Calculated properties

At the PBE level, monoclinic Si3Ge3N8 (No. 5) shows a computed minimum direct energy gap of 3.045 eV.